DFT results

| Crystal | Symmetry | Theory | Remark | Result |
|---|---|---|---|---|
| Ba2GaBi5 | I4mm | r2SCAN+rVV10 | - | B/G 2.49 |
| Zn15Mn | P-6m2 | r2SCAN | - | B/G 2.21 |
| Sn4AuPd3Y2 | P-4m2 | r2SCAN | - | B/G 6.06 |
| In4Pd3Rh | P4/mmm | r2SCAN | - | B/G 4.17; transverse elastic wave velocity vt 1.78 km s⁻¹; average speed of sound 2.02 km s⁻¹; T_Debye 233 K |
| Ga3FeSc4 | P4/mmm | r2SCAN | - | B/G 2.04 |
| SrNiN | P4/mmm | r2SCAN | metallic, and in good metals electrons carry most of the heat | B/G 1.89; vl 5.55 km s⁻¹; transverse elastic wave velocity vt 3.09 km s⁻¹; average speed of sound 3.44 km s⁻¹; T_Debye 398 K; minimum phonon thermal conductivity 0.98 W/(m·K) |
| AuPtZr4 | P4/mcc | r2SCAN | - | B/G 6.29 |
| Fe3RhO | Pm-3m | r2SCAN | - | B/G 15.4; transverse elastic wave velocity vt 1.11 km s⁻¹; average speed of sound 1.27 km s⁻¹; T_Debye 166 K |